MoVSSe3 [P3m1], neutral Vac_Se (site 3 of 3), 24-atom cell, from the pure elements by MACE-MPA-0 (machine-learned potential) (remark: doubtful: it includes the strain energy of another functional's geometry) -> energy of formation 2.07 eV
Cd4Hg2SSe5 [Cm], neutral V_Cd (site 3 of 4), 36-atom cell, from the pure elements by DFT (r2SCAN) -> energy of formation 3.65 eV
KBe2BO3F2 [R32], neutral Be vacancy, 36-atom cell, from the pure elements by DFT (r2SCAN) -> energy of formation 10.92 eV
BN [Cmc2_1], neutral B_N, under -3% of biaxial strain in the (10-10) plane, 32-atom cell, N-rich by DFT-PBE (remark: doubtful: it includes the strain energy of another functional's geometry) -> energy of formation 10.15 eV
ordered Sc0.5Al0.5N [R-3m], neutral Al_Sc, 28-atom cell, from the pure elements by RPBE (remark: doubtful: it includes the strain energy of another functional's geometry) -> energy of formation 1.52 eV
tetragonal ZrAl3, neutral V_Al (site 3 of 3), 32-atom cell, Zr-rich by PET-OMat-S (machine-learned potential) -> energy of formation 0.89 eV
ordered Ga0.8Al0.2P0.6As0.4 [Cm], neutral V_P (next to 2 Al and 2 Ga), 30-atom cell, from the pure elements by DFT (LDA) (remark: doubtful: it includes the strain energy of another functional's geometry) -> energy of formation 4.10 eV
YAlO3 [Imma], neutral V_Y, 40-atom cell, from the pure elements by optB88-vdW (remark: doubtful: it includes the strain energy of another functional's geometry) -> energy of formation 13.23 eV
CuAl7 [P2/m], neutral Cu vacancy, 32-atom cell, Al-rich by DFT (r2SCAN) (remark: doubtful: it includes the strain energy of another functional's geometry) -> energy of formation 0.69 eV
Si [R-3m], neutral Si_i, under +1% of biaxial strain in the (111) plane, 32-atom cell, from the pure elements by SCC-DFTB (tight binding) -> energy of formation 6.35 eV
W2MoSi6 [Fmmm], neutral V_Si (next to 3 Mo, 5 Si and 2 W), 27-atom cell, from the pure elements by LAK (remark: doubtful: it includes the strain energy of another functional's geometry) -> energy of formation 2.68 eV
Ti3O [P-31c], neutral V_Ti, 48-atom cell, Ti-rich by r2SCAN+rVV10 -> energy of formation 3.13 eV
ordered Sn0.5Ge0.5O2 [Cmmm], neutral V_O (next to 1 Ge and 2 Sn), 24-atom cell, from the pure elements by DFT (LDA) -> energy of formation 4.38 eV
wurtzite InAs, neutral Ar_i, 36-atom cell, As-rich by SevenNet-l3i5 (machine-learned potential) -> energy of formation 0.80 eV
TaMoCo6 [P-6m2], neutral V_Co (site 2 of 2), 24-atom cell, from the pure elements by DFT-PBEsol -> energy of formation 2.23 eV
InAlS3 [P6_3/mmc], neutral V_S (4-fold site), 30-atom cell, from the pure elements by PBE+D3 (remark: doubtful: it includes the strain energy of another functional's geometry) -> energy of formation 1.93 eV
Ba2LaCu2TlO7 [Pmm2], neutral V_O (site 4 of 4), 26-atom cell, from the pure elements by DFT-PBEsol -> energy of formation 2.36 eV
Li2PtH4 [I4/mmm], neutral V_Li, 28-atom cell, from the pure elements by DFT (r2SCAN) -> energy of formation 4.09 eV
Al3NP2 [P3m1], neutral V_Al (next to 3 N and 1 P), 24-atom cell, from the pure elements by DFT-PBE (remark: doubtful: it includes the strain energy of another functional's geometry) -> energy of formation 4.33 eV
ordered In0.75Ga0.25P [R3m], neutral V_Ga, 32-atom cell, from the pure elements by MACE-MPA-0 (machine-learned potential) -> energy of formation 2.83 eV
Ta2W3Ge5Si5 [Cm], neutral V_Si (next to 3 Ge, 2 Si, 1 Ta and 4 W), 45-atom cell, from the pure elements by DFT-PBEsol -> energy of formation 2.49 eV
MgZn5Se3Te3 [P3m1], neutral H_i, 36-atom cell, from the pure elements by DFT-PBE (remark: doubtful: it includes the strain energy of another functional's geometry) -> energy of formation 1.05 eV
LaGaSc2O6 [R3], neutral H_i, 40-atom cell, from the pure elements by SevenNet-l3i5+D3(BJ) (machine-learned potential) -> energy of formation 1.02 eV
ordered ZnSn0.5Ge0.5O3 [R3], neutral Zn_Sn, 40-atom cell, from the pure elements by MACE-MPA-0 (machine-learned potential) -> energy of formation 2.61 eV